Simulation summary

Calculations on Hf3Zr3GaBi2 in P-62m with MACE-MPA-0 (machine-learned potential) yield a wavenumber of the lowest-lying optical phonon at the Brillouin zone centre (negative if imaginary) of 63.49 1/cm.
With PBEsol, we obtain for Mg2ZrRh4Ge in P4/mmm a wavenumber of the lowest-lying optical phonon at the Brillouin zone centre (negative if imaginary) of 113.4 1/cm.
Calculations on BiSbOS2 in P4/nmm with rev-vdW-DF2 yield a wavenumber of the lowest-lying optical phonon at the Brillouin zone centre (negative if imaginary) of -120.3 1/cm.
Calculations on LiSbS2 in Pnma with MACE-MPA-0+D3(BJ) (machine-learned potential) yield a wavenumber of the lowest-lying optical phonon at the Brillouin zone centre (negative if imaginary) of 14.01 1/cm.
Calculations on Ca6SO2I6 in P-31m with HSE06+D3(BJ) yield a wavenumber of the lowest-lying optical phonon at the Brillouin zone centre (negative if imaginary) of 41.99 1/cm.
Calculations on HgZn4Se4Te in R3m with Stillinger-Weber (force field) yield a wavenumber of the lowest-lying optical phonon at the Brillouin zone centre (negative if imaginary) of 32.24 1/cm.
With PET-MAD-S 1.6+D3(BJ) (machine-learned potential), we obtain for Ga6Al2Se5S3 in P3m1 a wavenumber of the lowest-lying optical phonon at the Brillouin zone centre (negative if imaginary) of 14.38 1/cm.
Calculations on MgPd2Ag in Fm-3m with PBEsol yield a wavenumber of the lowest-lying optical phonon at the Brillouin zone centre (negative if imaginary) of 131.6 1/cm.